Simulation summary

vacant O site near the boundary between non-crystalline SiO2 and non-crystalline InGaZnO4 (model 2), 3.2 Å deep in the a-InGaZnO4 layer measured from interface 1, bonded to 2 Ga and 1 Zn; TASK (remark: one site in one model; a metastable level in HSE06; not converged with the cell's size; the same calculation in HSE06 missed its lab check); +1/0 trap level above the valence band edge of amorphous InGaZnO4: 1.22 eV
vacant O site with NH introduced, near the interface of amorphous Al2O3 on amorphous InGaZnO4, 0.6 Å into the a-Al2O3 from interface 1; TASK (remark: one site in one model; the glass itself may hold the carrier; the passivant doesn't stay bonded at the defect; the same calculation in HSE06 missed its lab check); +1/0 trap level above the valence band edge of amorphous InGaZnO4: 0.59 eV
H interstitial near the amorphous HfO2/amorphous InGaZnO4 interface, within amorphous InGaZnO4, 5.8 Å off interface 2, attached to 1 O in charge state q = +1, to 1 O in charge state q = -1; HSE06 hybrid DFT (remark: one site in one model; one charge is only metastable; the glass itself may hold the carrier; the H stays a proton, with its electrons on the stack's own atoms; this method missed its lab check); +1/-1 trap level above the valence band edge of amorphous InGaZnO4: 3.40 eV; E_C − E_t (+1/-1, a-InGaZnO4): -0.77 eV; +1/-1 trap level above the valence band edge of amorphous HfO2: 2.84 eV; E_C − E_t (+1/-1, a-HfO2): 2.71 eV